Calculated properties

| Compound | Case | Theory | Remark | Total energy relative to the wurtzite structure [meV per formula unit] |
|---|---|---|---|---|
| cubic (B1) AlN with 8.33% cation-site Ti and 8.33% anion-site C substitution | relaxed lattice parameters and positions (zero stress), one Al44Ti4C4N44 SQS, no configurational averaging | DFT-r2SCAN | the same calculation in r2SCAN+rVV10 missed its lab check | 293.4 |
| h-BN-like ZnS with 25% Cd substitution on the cation sublattice, layers constrained to be planar | relaxed lattice parameters and positions (zero stress), one Zn36Cd12S48 SQS, no configurational averaging | r2SCAN+rVV10 | not checked against measurements | 303.6 |
| zinc blende AlN with Zn on 16.7% of the cation sites and Ge on 16.7% of the cation sites | stress-free, one quasi-random Al32Zn8Ge8N48 cell | DFT-PBEsol | not checked against measurements | -2.3 |
| rock salt ZnO with Se on 8.33% of the anion sites | stress-free, Zn48O44Se4 cell | DFT-PBEsol | the same calculation in r2SCAN+rVV10 missed its lab check | 287.5 |
| (Mg, Ta) co-doped layered hexagonal GaN with 16.7% Mg and 8.33% Ta on the cation sites, layers held flat | relaxed lattice parameters and positions (zero stress), one Ga36Mg8Ta4N48 SQS, no configurational averaging | r2SCAN+rVV10 | not checked against measurements | 318.7 |
| calcium and titanium co-doped zinc blende Al0.67Sc0.33N, 8.33 at.% Ca and 8.33 at.% Ti on the cation sublattice | relaxed lattice parameters and positions (zero stress), one Al24Sc16Ti4Ca4N48 SQS, no configurational averaging | r2SCAN+rVV10 | not checked against measurements | 125.2 |
| Y-doped rocksalt AlN with 25% of the cation sites substituted | relaxed lattice parameters and positions (zero stress), one Al36Y12N48 SQS, no configurational averaging | DFT-r2SCAN | the same calculation in r2SCAN+rVV10 missed its lab check | 199.4 |
| (Mg, Mo) co-doped layered hexagonal AlN with 37.5% Mg and 12.5% Mo on the cation sites, layers held flat | relaxed lattice parameters and positions (zero stress), one Al24Mg18Mo6N48 SQS, no configurational averaging | DFT (LDA) | not checked against measurements; an electronic state is unsure; a structure has almost no gap, so the k-mesh may be too coarse; sensitive to the k-mesh or electronic state | -20.4 |